DFT results

Calculations on the ligand transfer F* + SnCl4 → Cl* + SnFCl3, which hands Cl to a top Al atom (originally bonded to 2 O and 2 F) on amorphous Al₂O₃ with 7.2×10¹⁴ F atoms/cm² (1.11 nm² cell) with r2SCAN+rVV10 (remark: one patch of a glass that a learned potential made; the surface is metastable, as it has a lower form) yield a d_Cl-Al (new bond, product) of 2.08 Å.